{"compound": "amorphous InGaZnO4", "system": "Zn atom (neighbours O at 1.95, 1.96 and 2.00 Å; H at 1.63 Å; nearest metal Ga at 2.95 Å; 1.63 Å from the defect) at an O vacancy holding two H (charge 0; as two H on metals; the missing O was bonded to 2 Ga and 1 Zn; nearest metals Ga at 1.9 Å, Zn at 2.1 Å, Ga at 2.5 Å, Ga at 3.1 Å and Zn at 3.4 Å)", "method": "DFT-r2SCAN", "remark": "not checked against measurements; a learned potential made the glass; with the core hole its sign may differ", "initial-state chemical shift of the Zn 1s binding energy from its mean in the defect-free film [eV]": 0.36, "initial-state Zn 1s core-level shift (CLS) from the same atom's binding energy in the pristine structure [eV]": -0.43}